{"formula": "amorphous InGaZnO4 of low density (5.53 g/cm³)", "case": "O atom (bonded to 1 In and 2 Ga; 2.78 Å from the defect) at an O vacancy holding two H (charge 0; as two H on metals; the missing O was bonded to 3 In and 1 Ga; nearest metals Ga at 1.9 Å, In at 2.3 Å, In at 2.4 Å, In at 2.8 Å and In at 3.6 Å)", "xc": "LAK on r²SCAN geometries", "remark": "such values missed their lab check; a learned potential made the glass; includes a lasting rearrangement of the glass", "quadrupole coupling C_Q of ¹⁷O [MHz]": 5.18}